DFT results

| Crystal | Space group | Method | Shear elastic modulus [GPa] | Modulus of elasticity [GPa] |
|---|---|---|---|---|
| Pd2In3 | P-3m1 | DFT-r2SCAN | 44 | 115 |
| OsReHo2B4 | Pmn21 | DFT-PBE | 130 | 324 |
| AlNiNb | Cmcm | DFT-PBE | 96.6 | 245 |
| Al3Cr4Lu2C3 | C2/m | DFT-r2SCAN | 113.2 | 270 |
| CrB-type SrSi | - | DFT-r2SCAN | 33.6 | 81 |
| Y2AlGe2 | Immm | DFT-r2SCAN | 56 | 138 |
| B2 CdY | - | DFT-r2SCAN | 31.3 | 80 |
| AuAgGd | Pnma | DFT-r2SCAN | 27 | 75 |
| ZnOs2Zr | Fm-3m | DFT-r2SCAN | 68 | 185 |
| HgThLi2 | Fm-3m | DFT-r2SCAN | 31 | 78 |
| ilmenite-type ZnGeO3 | - | DFT-r2SCAN | 62.7 | 170 |
| ThOSe | P4/nmm | DFT-r2SCAN | 63.8 | 163 |